According to SCAN, a 2D sheet of Cr2GeSnTe6 (remark: doubtful: it includes the strain energy of another functional's geometry) has an E_mix (reference: GeCrTe3 and SnCrTe3 sheets of the same type) of 7.710 meV/atom.